BaO6Sc2Sr2 [No. 139], electrons as charge carriers by r2SCAN + spin-orbit coupling -> thermoelectric power at 300 K and a carrier density of 1e+18 cm⁻³ -543 μV/K, thermoelectric power at 300 K and a carrier density of 1e+19 cm⁻³ -345 μV/K, thermoelectric power at 300 K and a carrier density of 1e+20 cm⁻³ -149 μV/K, thermoelectric power at 300 K and a carrier density of 1e+21 cm⁻³ -21 μV/K
monoclinic Cu2GeS3 [No. 9] by r2SCAN -> Tr(ε∞)/3 11.50